Pt2 cluster on Rh(111), most stable isomer lying flat on the surface / DFT (PBEsol) / shortest Pt-Pt bond length in the cluster 2.59 angstrom / distance to the nearest surface Rh atom 2.52 angstrom / Bader charge transfer from the cluster to the support (positive when the cluster loses electrons) -0.36 e / m$_s$ of the cluster (Hirshfeld, net) 0.0 μB / cluster–support adhesion energy, E$_{adh}$ (gas-phase cluster fixed in the adsorbed geometry as reference, positive for binding) 7.34 eV